Simulation summary

Ca3InAl in Cmcm; DFT-r2SCAN (remark: metallic, and in good metals electrons carry most of the heat); K/μ 1.63; longitudinal acoustic velocity 4.33 km/s; speed of sound (transverse waves) 2.52 km/s; Debye-averaged speed of sound 2.79 km/s; Debye temperature 267 K; minimum lattice thermal conductivity 0.54 W/m-K
Ca2Ga3Sn in Cm; DFT-r2SCAN (remark: metallic, and in good metals electrons carry most of the heat); K/μ 1.88; longitudinal acoustic velocity 4.22 km/s; speed of sound (transverse waves) 2.35 km/s; Debye-averaged speed of sound 2.62 km/s; Debye temperature 275 K; minimum lattice thermal conductivity 0.62 W/m-K
Fe2Ni3 in R-3m; DFT-r2SCAN (remark: metallic, and in good metals electrons carry most of the heat); K/μ 2.62; longitudinal acoustic velocity 5.84 km/s; speed of sound (transverse waves) 2.94 km/s; Debye-averaged speed of sound 3.30 km/s; Debye temperature 440 K; minimum lattice thermal conductivity 1.3 W/m-K
Sb2Se4V in C2/m; r2SCAN+rVV10; K/μ 2.35; longitudinal acoustic velocity 2.78 km/s; speed of sound (transverse waves) 1.45 km/s; Debye-averaged speed of sound 1.62 km/s; Debye temperature 163 K; minimum lattice thermal conductivity 0.36 W/m-K
Ga3PdY in I-4m2; DFT-r2SCAN (remark: metallic, and in good metals electrons carry most of the heat); K/μ 2.68; longitudinal acoustic velocity 4.56 km/s; speed of sound (transverse waves) 2.28 km/s; Debye-averaged speed of sound 2.55 km/s; Debye temperature 289 K; minimum lattice thermal conductivity 0.73 W/m-K
Ru5IrGa6 in Immm; DFT-r2SCAN (remark: metallic, and in good metals electrons carry most of the heat); K/μ 2.25; longitudinal acoustic velocity 5.66 km/s; speed of sound (transverse waves) 2.99 km/s; Debye-averaged speed of sound 3.35 km/s; Debye temperature 418 K; minimum lattice thermal conductivity 1.1 W/m-K
V13Al3 in Amm2; DFT-r2SCAN (remark: metallic, and in good metals electrons carry most of the heat); K/μ 1.92; longitudinal acoustic velocity 6.64 km/s; speed of sound (transverse waves) 3.68 km/s; Debye-averaged speed of sound 4.10 km/s; Debye temperature 506 K; minimum lattice thermal conductivity 1.3 W/m-K
CrSe6Ti3 in R-3; DFT-r2SCAN; K/μ 1.27; longitudinal acoustic velocity 4.52 km/s; speed of sound (transverse waves) 2.80 km/s; Debye-averaged speed of sound 3.09 km/s; Debye temperature 335 K; minimum lattice thermal conductivity 0.75 W/m-K
PdTe4Y5 in I4/m; r2SCAN+rVV10 (remark: metallic, and in good metals electrons carry most of the heat); K/μ 1.96; longitudinal acoustic velocity 4.03 km/s; speed of sound (transverse waves) 2.22 km/s; Debye-averaged speed of sound 2.48 km/s; Debye temperature 242 K; minimum lattice thermal conductivity 0.51 W/m-K
KNaS in Pnma; DFT-r2SCAN; K/μ 1.63; longitudinal acoustic velocity 4.90 km/s; speed of sound (transverse waves) 2.85 km/s; Debye-averaged speed of sound 3.16 km/s; Debye temperature 322 K; minimum lattice thermal conductivity 0.69 W/m-K
Ba3Ir4Ga4 in I-43m; DFT-r2SCAN (remark: metallic, and in good metals electrons carry most of the heat); K/μ 2.78; longitudinal acoustic velocity 3.80 km/s; speed of sound (transverse waves) 1.88 km/s; Debye-averaged speed of sound 2.11 km/s; Debye temperature 223 K; minimum lattice thermal conductivity 0.53 W/m-K
Ca2TiPt3Si4 in P-4m2; DFT-r2SCAN (remark: metallic, and in good metals electrons carry most of the heat); K/μ 2.79; longitudinal acoustic velocity 4.91 km/s; speed of sound (transverse waves) 2.42 km/s; Debye-averaged speed of sound 2.72 km/s; Debye temperature 310 K; minimum lattice thermal conductivity 0.80 W/m-K